Simulation summary

[HSE06] In(OH)3 (space group R3c): theoretical direct gap E_g^dir = 4.65 eV [measured: In(OH)3 (Im-3): band gap 5.17 eV]
[HSE06] Ba2Ag6S5 (space group P-1): theoretical direct gap E_g^dir = 1.70 eV
[r²SCAN+rVV10] trigonal MnICl (space group P3m1, #156): theoretical direct gap E_g^dir = 2.58 eV
[HSE06] LiInGeO4 (space group Pnma): theoretical direct gap E_g^dir = 4.31 eV
[HSE06] tetragonal tantalum niobium chloride (Ta2NbCl7) (space group I4/mmm, #139): theoretical direct gap E_g^dir = 1.21 eV
[HSE06] orthorhombic zinc beryllium telluride (ZnBeTe2) (space group Pmn2_1, #31): theoretical direct gap E_g^dir = 2.63 eV
[HSE06] Cs6Zn2O5 (space group Cm): theoretical direct gap E_g^dir = 3.19 eV
[HSE06] rhombohedral indium tin fluoride (InSnF3) (space group R-3, #148): theoretical direct gap E_g^dir = 3.51 eV
[HSE06] Na2GeS3 (space group Cmc21): theoretical direct gap E_g^dir = 3.67 eV
[HSE06] chalcopyrite AlCuS2: theoretical direct gap E_g^dir = 3.16 eV [measured: band gap 3.49 eV (chalcopyrite, 300 K, direct, electroreflectance)]
[HSE06] rhombohedral Pb3I4Br2 (space group R-3m, #166): theoretical direct gap E_g^dir = 2.96 eV
[HSE06] LaErCl6 (space group P-3) (remark: 4f levels left out): theoretical direct gap E_g^dir = 5.57 eV
[HSE06] orthorhombic strontium bromide (SrBr2) (space group Pnma, #62): theoretical direct gap E_g^dir = 5.62 eV
[HSE06] Pt2O3F2 (space group C2/c): theoretical direct gap E_g^dir = 1.31 eV
[HSE06] monoclinic PrPO4 (space group P2_1/c, #14) (remark: 4f levels left out): theoretical direct gap E_g^dir = 7.50 eV
[HSE06] trigonal PdBaTeO6 (space group P312, #149): theoretical direct gap E_g^dir = 3.36 eV
[HSE06] SnTa2O6 (space group C2/c): theoretical direct gap E_g^dir = 3.09 eV
[HSE06] Ruddlesden-Popper ZrBa2O4: theoretical direct gap E_g^dir = 4.79 eV
[HSE06] K3VO4 (space group P213): theoretical direct gap E_g^dir = 5.74 eV
[HSE06] tetragonal MoNa3O4Cl (space group P4/nmm, #129): theoretical direct gap E_g^dir = 5.91 eV
[HSE06] orthorhombic lithium tin sulfide (Li2SnS3) (space group Imm2, #44): theoretical direct gap E_g^dir = 2.70 eV [measured: Li2SnS3 (monoclinic, C2/c): band gap 2.38 eV]
[HSE06] chalcopyrite CdGeP2: theoretical direct gap E_g^dir = 1.75 eV [measured: band gap 1.8 eV (chalcopyrite, 298 K)]
[HSE06] tetragonal cesium lead fluoride (CsPb2F5) (space group I4/mmm, #139): theoretical direct gap E_g^dir = 4.82 eV
[HSE06] trigonal ordered PbI1.5Br0.5 (space group P3m1, #156): theoretical direct gap E_g^dir = 2.95 eV